- MgAg2SiSe4 (#121): PBEsol lattice constant a 5.784 Å, lattice constant c 11.77 Å, density 4.924 g/cm³, mean distance to the nearest neighbour 2.413 Å